DFT results

beta-Si3N4 (10-10) (clean surface) / r2SCAN ΔSCF on r2SCAN+rVV10 geometries (remark: its lab check passed, but had no case like this) / Si 2p3/2 core ionization energy at an interior site around 2 Å deep (from the vacuum level, calibrated to one experimental peak) 107.39 eV / N 1s core ionization energy at an interior site around 2 Å deep (from the vacuum level, calibrated to one experimental peak) 403.51 eV
monoclinic HfO2 (P2_1/c, #14), Y substituting for Hf (Y_{Hf}), total magnetic moment 2 μB for q = +1 and 1 μB for q = 0 / DD-r2SCAN + one-dimensional multiphonon theory with HSE06 coupling (remark: the same atoms are lower as another defect; the carrier changes its orbital on the way; the host also self-traps holes; from an extrapolated curve; such values missed their lab check badly, and real capture can be far faster) / σp (direct multiphonon, 300 K, q = 0) 2.6e-15 cm²
elementary step CHCHCCC* → CHCHC* + C2* on NiSi(111) with mixed Ni/Si termination / rev-vdW-DF2 (remark: the surface itself rearranges) / TS bond distance of the cleaving C–C bond 2.27 angstrom / absolute value of the transition-state imaginary frequency, frozen slab 235 1/cm / net charge on the adsorbate at the saddle point (Bader partitioning) -3.30 e / zero-point energy correction to the forward activation energy -0.08 eV
OH-terminated amorphous Ta2O5 (4.7 OH nm⁻²), reaction C3H9OSi* + H2 → C3H10OSi + H* at a full inhibitor layer of (dimethylamino)trimethylsilane (bound by SiMe3(NMe2) + H* → SiC3H9* + C2H7N; 3.9 per nm²), in-plane cell area 1.27 nm² / r2SCAN+rVV10 (remark: this method missed its lab check on layers' densities and losses; one patch of a glass that a learned potential made; the slab has a lower form) / ΔE‡ (from the adsorbed state) 1.60 eV / apparent activation energy relative to the separated reactants 1.53 eV / reaction energy from the separated reactants to the adsorbed products 1.50 eV / ΔE_rxn (separated reactants → separated products) 2.20 eV / overall reaction energy, separated reactants to separated products (annealed surface) 1.68 eV / desorption energy of the gaseous by-product 0.70 eV
electron-induced heterolytic cleavage SiH3Br → SiH2Br⁺ + H⁻ in the gas phase / B2GP-PLYP-D3(BJ)//ωB97X-D3(BJ) (remark: not checked against measurements) / minimum energy thermochemically required for the reaction at 0 K 10.99 eV
h-BN (P63/mmc), C on N's site next to interstitial H, at the measured lattice, charge 0, C3v symmetry, local vibrational mode: the only one, mainly a stretch of C-H / DFT (r2SCAN) / fraction of the mode's kinetic energy localized on the defect's H atom 0.94 / fraction of the mode's kinetic energy localized on the defect's C atom 0.06 / vibration angle of the defect's H atom with respect to the c-axis 0 deg
4H-SiC, Ta in an interstitial position (Ta_{i}), 4H polytype, charge 0, spin 1/2, about C3v symmetry, nucleus: C with 4 Si at 1.86 to 1.88 Å, 3.72 Å from the atom with the most spin, mean of 3 alike / hybrid DFT (HSE06) / smallest-magnitude principal value of the ¹³C hyperfine tensor 8.72 MHz / intermediate-magnitude principal value of the ¹³C hyperfine tensor 8.97 MHz / largest-magnitude principal value of the ¹³C hyperfine tensor 10.6 MHz / core-polarization contribution to the ¹³C isotropic hyperfine coupling constant -0.33 MHz
amorphous In-Ga-Zn oxide (In:Ga:Zn = 10:1:1), O atom (bonded to 3 In; 2.93 Å from the defect) at an O vacancy holding two H (charge +2; as one H on metal and a hydroxyl; the missing O was bonded to 3 In; nearest metals In at 1.8 Å, In at 2.3 Å, In at 2.3 Å, In at 3.2 Å and In at 3.6 Å) / HSE06 on r2SCAN geometries (remark: such values missed their lab check; a learned potential made the glass) / C_Q(¹⁷O) 6.21 MHz
isolated Al⁰–Mo⁰ atom pair, lowest state found, repulsive part of V(R), classical collision of moving Mo with stationary Al, lab-frame projectile energy / scalar-relativistic r2SCAN (remark: not checked against measurements) / cross-section for nuclear stopping at an energy of 456 eV 583 eV Å² / cross-section for nuclear stopping at an energy of 1367 eV 1030 eV Å² / cross-section for nuclear stopping at an energy of 4556 eV 1640 eV Å² / cross-section for nuclear stopping at an energy of 13668 eV 2340 eV Å²
gas-phase reaction GaMe2(OMe) → GaMe(OMe) + Me / a collision-limit estimate on r2SCAN-D4//PBE0-D3(BJ) (remark: not checked against measurements) / upper limit of log10 k∞ (k∞ in s⁻¹) at 200 °C -13.4 / upper limit of log10 k∞ (k∞ in s⁻¹) at 300 °C -7.9 / upper limit of log10 k∞ (k∞ in s⁻¹) at 400 °C -4.0
the first transition state in the aqueous cleavage of the Sn-O bond of Sn(CH3)(OH)2-OSn(OH)2CH3 (a cluster model of a tin-oxo resist) by H2SO4, 3 further explicit waters, etchant at 1 mol/L, its parts already together, a path on which the metal first binds the new group; at this point: Sn-O forms / B3LYP-D4/C-PCM / d(Sn–O) for the bond to the leaving group 2.128 angstrom / magnitude of the imaginary wavenumber 53 1/cm / forming Sn–O bond distance 2.808 angstrom / ∠(incoming group···central atom–leaving group) 60 deg
monoclinic HfO2, space group P21/c, with Ce substituted on 6.25% of the cation sublattice, fully relaxed Hf30Ce2O64 supercell, one special quasi-random structure / DFT (r2SCAN) / orientationally averaged static dielectric constant, clamped cell 18.6 / lowest eigenvalue of the clamped static dielectric tensor 15.6 / intermediate principal low-frequency dielectric constant at constant strain, ionic plus electronic 19.2 / highest principal static k value at fixed strain 21.1
decomposition of surface-bound AlCl3 to surface-bound AlCl2 and chlorine adatom on Ir(111) / rev-vdW-DF2 (remark: this method missed its lab check) / forward barrier Ea,fwd, referenced to the adsorbed reactant 0.31 eV / Ea,app (from the gas-phase reactant) -1.75 eV
gaseous Zn(nPr)2 / PBE0-D3(BJ) / dipole moment 0.16 D / highest occupied molecular orbital (HOMO) energy -6.50 eV / calculated HOMO–LUMO gap 6.24 eV / E_ZPE 487.8 kJ/mol / S° at T = 298 K 422 J/(mol K) / strongest IR band position (harmonic) 3091 1/cm
gas-phase reaction HF + cyclo[CH2SiH2CH2SiH2] → CH3SiH2CH2SiH2F, second reactant: a molecular model of a carbosilane ring of two Si; surface modeled: a low-k organosilicate / ωB97X-D3(BJ) / product Hirshfeld net charge on the reaction-site Si 0.42 e
AlFI3 on Al-terminated γ-TiAl(110) / r2SCAN+rVV10//rev-vdW-DF2 (remark: the same calculation in rev-vdW-DF2 missed its lab check; the slab's lower magnetic state isn't used) / E_form using solid Al and HF, HI and H2 gases as references -6.50 eV